Computed values

Crystal  Case  Functional  Remark  Result
Si(100)-(2×1), with one H on each dimer atom  etch step (*Si)SiBr3 + Br(g) → *Si• + SiBr4(g) (Br• breaking the last Si-Si back bond; once the site has reacted with 2 HBr), 1.18 nm² cell  rev-vdW-DF2//r2SCAN+rVV10  r2SCAN+rVV10 missed its lab check on barriers; a barrierless path may exist; semilocal DFT tends to lower or remove radicals' barriers; the path was followed in a higher electronic state  E(TS) − E(adsorbed state) 0.55 eV; Ea,rev (from the adsorbed products) 1.94 eV
Ti(0001) bearing 3.4 terrace I per nm²  etch step *TiI2 + *I → TiI3(g) (the Ti is an adatom, and takes I from the terrace), 1.19 nm² supercell  r2SCAN+rVV10  not checked against measurements; r2SCAN+rVV10's magnetism here may be an artefact; the saddle may be that of another motion  activation energy Ea 0.44 eV
α-cristobalite SiO2(101) surface with 4.9 single silanol groups/nm²  reaction O-SiH(NMe2)2* + OH → O-SiH(NMe2)(OH)* + NMe2 (ligand's substitution by a radical; following O-H* + SiH(NMe2)3 → O-SiH(NMe2)2* + HNMe2; the grafted Si is bonded to one O of the surface), cell area 1.63 nm²  HSE06-D3(BJ)//r2SCAN+rVV10  not checked against measurements; a higher saddle may lie on the way; an electron probably moves, or a bond changes, on adsorption; the surface has already gained unpaired spins  E_act (adsorbed reactants → TS) 0.26 eV
H/Si0.5Ge0.5(100)-(2×1) at a coverage of one H on each dimer atom  etch step H(g) → H (on the site's neighbour Si), with none of the surface's bonds parted (the first reaction of H• near the Si-Si back bond of (*Si)2SiH2; once the site has reacted with 1 H2), near the site: one Si that starts bonded to Si at 2.35, Si at 2.36, Si at 2.39 and Ge at 2.41 Å, 1.22 nm² cell  r2SCAN+rVV10  this method missed its lab check on barriers; another bond may react more easily; no saddle was found; one random arrangement of the alloy; semilocal DFT tends to lower or remove radicals' barriers  activation barrier with respect to the path's initial configuration 0.00 eV